When F7Hg2Rb3 (I4/mmm) is calculated with r²SCAN, the E_above_hull is 4 meV atom⁻¹, the cohesive energy (E_coh) is 3.07 eV per atom, the mass per unit volume is 5.56 g cm⁻³ and the ΔEf with SOC is -2.282 eV per atom. When Mg3Rh3Sb (R-3m) is calculated with HSE06, the computed bandgap is 0.00 eV. When Br4I2K2U (C2/m) is calculated with r2SCAN+U shifted to the HSE06 gap, the direct absorption edge (α = 1 μm⁻¹) is 2.90 eV, the computed absorption edge offset above Eg is 0.07 eV, the direct absorption edge (α = 10 μm⁻¹) is 4.58 eV, the direct contribution to the absorption coefficient at 589 nm is 0.00 per μm and the ideal PCE at 0.5 μm absorber thickness (direct transitions only) is 3.1 %. When ScCrS3 (R-3) is calculated with r²SCAN, the shortest Cr–S bond length is 2.42 angstrom and the shortest Sc–S bond length is 2.55 angstrom. When La5PdZn4 (P4/mmm) is calculated with r²SCAN, the Zn 3d electron count per atom (filled states) is 9.9 and the centre of gravity of the occupied Zn 3d states with respect to the Fermi energy is -7.17 eV. We ran r²SCAN on Ca3In7Ir4 (C2/m) and found that its mean Bader effective charge QB of Ca is 1.41 e, its mean Bader effective charge QB of Ir is -1.52 e and its mean Bader effective charge QB of In is 0.26 e. When the 119Sn Mössbauer spectrum of V4AuSnC2 (P-6m2) is calculated with r²SCAN, the Sn IS vs. CaSnO3 or SnO2 is 1.94 mm/s, the electric quadrupole splitting at the tin nucleus is 2.23 mm/s, the main component Vzz of the EFG tensor at Sn is -27.0 ×10²¹ V/m² and the asymmetry parameter η of the Sn EFG tensor is 0.02. We ran r²SCAN on Fe4Pd4Rh (I4/mmm) and found that its main component Vzz of the EFG tensor at Fe is -1.70 ×10²¹ V/m², its asymmetry parameter η of the Fe EFG tensor is 0.90, its main component Vzz of the EFG tensor at Rh is -2.71 ×10²¹ V/m², its asymmetry parameter η of the Rh EFG tensor is 0.00, its main component Vzz of the EFG tensor at Pd is 3.07 ×10²¹ V/m² and its asymmetry parameter η of the Pd EFG tensor is 0.26. When Cs2I4Ni (Cmmm) is calculated with r2SCAN+U+rVV10 shifted to the HSE06 gap, the refractive index na at 589 nm is 2.14, the refractive index at 589 nm for light polarized along b is 2.11 and the n (E ∥ c, λ = 589 nm) is 1.75. When Al3CuSe5 (P1) is calculated with r²SCAN, the r2SCAN band gap without spin-orbit coupling is 2.16 eV. We ran r²SCAN on CuNiSc2 (P4/mmm) and found that its mean Bader effective charge QB of Sc is 1.49 e, its mean Bader effective charge QB of Ni is -1.56 e and its mean Bader effective charge QB of Cu is -1.42 e. When La3Mg3IrPd2 (P-62m) is calculated with r²SCAN, the spectral width of the indefinite-permittivity range is 0.00 eV and the average interband ε₂ between 800 and 2500 nm is 41. When Sn4SbAs2 (I-42m) is calculated with r2SCAN+rVV10, the compression modulus is 39 GPa. When Cl2O4Sr3Zn2 (I4/mmm) is calculated with r²SCAN, the main component Vzz of the EFG tensor at Zn is 16.4 ×10²¹ V/m², the asymmetry parameter η of the Zn EFG tensor is 0.00, the modulus of the zinc nuclear quadrupole coupling e²Qq/h is 48.5 MHz, the Zn NQR frequency ν_NQR (highest line) is 14.6 MHz, the main component Vzz of the EFG tensor at O is 6.84 ×10²¹ V/m² and the asymmetry parameter η of the O EFG tensor is 0.65. We ran r2SCAN + SOC on MgB4O5(OH)4·7H2O (P-1) and found that its electronic band gap at the r2SCAN+SOC level is 5.92 eV. We ran r²SCAN on Ga3SiSr2 (Fmmm) and found that its Sr 4d contribution to N(EF) in states per eV per Sr atom is 0.32, its Ga 4s contribution to N(EF) in states per eV per Ga atom is 0.002, its Ga 4p contribution to N(EF) in states per eV per Ga atom is 0.18 and its Si 3p contribution to N(EF) in states per eV per Si atom is 0.17. We ran r²SCAN on Ca4NPd (C2/c) and found that its CIE 1976 lightness is 65, its redness (a*) is 4, its b* (CIELAB color) is 12 and its chroma C* is 13. We ran HSE06 on Fr3PdH5 (P4/mbm) and found that its computed minimum direct band gap is 3.08 eV, its computed E_gap with SO coupling is 2.81 eV and its computed Eg^dir (with SOC) is 2.98 eV. We ran r²SCAN on double perovskite EuO6RuSr2 and found that its electron effective mass along b is 6.4 m₀, its me* (9° from [100]) is 7.3 m₀ and its electron m* at 9° relative to the a–b plane normal is 11 m₀. We ran r²SCAN on Cd4MgO5 (I4/m) and found that its Cd 4d electron count per atom (filled states) is 9.9, its cadmium 4d band centre (filled states only, valence band top at zero) is -6.91 eV, its O 2p electron count per atom (filled states) is 5.3 and its oxygen 2p band centre (filled states only, valence band top at zero) is -2.27 eV. We ran r²SCAN on CaDyReH6 (F-43m) and found that its average volume of calcium atoms by Bader partitioning is 12.4 Å^3, its average volume of dysprosium atoms by Bader partitioning is 15.9 Å^3, its average volume of rhenium atoms by Bader partitioning is 18.1 Å^3 and its average volume of hydrogen atoms by Bader partitioning is 7.5 Å^3. We ran r2SCAN+rVV10 on CsTlHgCl4 (P21/m) and found that its volume is 31.0 Å³/atom. We ran r²SCAN on AgZnGaAl2 (P21/m) and found that its mean Bader effective charge QB of Ag is -0.87 e, its mean Bader effective charge QB of Zn is -0.12 e, its mean Bader effective charge QB of Ga is -0.50 e and its mean Bader effective charge QB of Al is 0.75 e. When LaPt5Sn2 (Immm) is calculated with r²SCAN, the unscreened Drude plasma energy is 3.62 eV, the lowest principal unscreened plasma frequency is 3.56 eV, the lowest-energy plasmon is 12.63 eV, the quasi-static Q_LSPR (−ε1/ε2) at 633 nm is 0.22, the solar absorptance of an opaque sample is 40 % and the visible light transmittance of a 10 nm film is 25 %.